Simulation summary

| compound | system | method | remark | ΔE_ads (negative means binding) [eV] |
|---|---|---|---|---|
| HF adsorbed on dried amorphous SiO2, with strained, exposed Si and 1.4 free OH per nm² | coverage 0.69 per nm², intact | rev-vdW-DF2//r2SCAN+rVV10 | the same calculation in r2SCAN+rVV10 missed its lab check; one small patch, and a learned potential made the glass; the surface is metastable, as it has a lower form | -0.67 |